Simulation summary

tetragonal Ge2 Si3 in I-4m2, no. 119, neutral vacant Si site (site 3 of 3), 30-site supercell, μ_Ge at the Ge-rich limit
functional: r²SCAN
formation energy E_f: 3.49 eV

monoclinic Fe3 Mn1 Ni2 Pt6 in C2/m, no. 12
functional: rev-vdW-DF2
remark: not the ground state; doubtful: it includes the strain energy of another functional's geometry
formation energy: -0.18 eV per atom

GeSiO4 in P-421m, neutral Si vacancy, 24-atom cell, from the pure elements
functional: GGA-PBEsol
formation energy E_f: 14.34 eV

cubic Ag1 Sc1 Y1 Zn1 in F-43m, no. 216
functional: GGA-PBEsol
bulk modulus B0: 78 GPa

KGa in Pnma, neutral He interstitial, 32-atom cell, Ga-rich
functional: r2SCAN+D3(BJ)
formation energy E_f: 0.27 eV

monoclinic F5 Fe1 H2 K2 O1 in C2/c, no. 15, substitutional Ca on the K site, 1 of 8 replaced
functional: GGA-PBEsol
net μ_spin per cell: 19 μB
maximum spin magnetic moment on a single atom: 3.920 μB

tetragonal Ge1 Pd2 Si1(110) slab in P4mm, no. 99, t_film = 14.5 Å
functional: r²SCAN
electronic density of states near the Fermi level (within about 0.2 eV): 0.228 states/eV per atom

monoclinic Hg2 Mg2 S7 Zn3 in Cm, no. 8
functional: HSE
mean bond length at the Mg site for 4-fold coordination: 2.440 angstrom

trigonal Cu1 Fe2 Rh3 in P-3m1, no. 164
functional: MACE-MPA-0 (machine-learned potential)
remark: without LO-TO splitting
top zone-centre optical mode: 220 1/cm

MoP in P3m1, Bi substituting for Mo, 1 in 18
functional: HSE
substitution energy E_sub: 6.45 eV

hexagonal Mo3 Ru12 W1 in P-6m2, no. 187, neutral W on the Ru site (next to 2 Mo, 8 Ru and 2 W), 48-atom supercell, elemental reference states
functional: HSE
remark: doubtful: it includes the strain energy of another functional's geometry
formation energy E_f: 0.37 eV

CaPtPdIn in F-43m, (110) surface, 4.7 Å film
functional: HSE
calculated energy band gap: 0.00 eV